With HSE06, we obtain for substitutional technetium in Si-I (charge +1, spin 1, about Td symmetry, nucleus: Tc with 4 Si at 2.41 to 2.42 Å, part of the defect and with the most spin) (remark: not fully relaxed) a Voronoi atomic spin population ρ of 1.937 electrons, an integrated s spin density inside the atomic PAW sphere of 0.014 electrons, a p-projected spin magnetization within the atom's PAW sphere of -0.005 electrons, a d-projected spin magnetization within the atom's PAW sphere of 1.587 electrons and a f component of the site's PAW-sphere spin magnetisation of -0.001 electrons.
With unimolecular rate theory on PBE0-D3(BJ), we obtain for gaseous CH3CH(CH3)NHCCH (10 Pa mixed with 100 Pa of N₂) (remark: the same calculation in ωB97M-V missed its lab check on main-group rates; faster routes may be missing) a log10(k_max / s⁻¹) for total one-step unimolecular decomposition at 100 °C, with k_max an upper bound of -17.2, a log10(k_max / s⁻¹) for total one-step unimolecular decomposition at 200 °C, with k_max an upper bound of -9.3, a log10(k_max / s⁻¹) for total one-step unimolecular decomposition at 300 °C, with k_max an upper bound of -4.2, a log10(k_max / s⁻¹) for total one-step unimolecular decomposition at 400 °C, with k_max an upper bound of -0.7 and a minimum possible temperature for the overall single-step unimolecular decomposition rate to reach 0.01 s⁻¹ of 360 °C.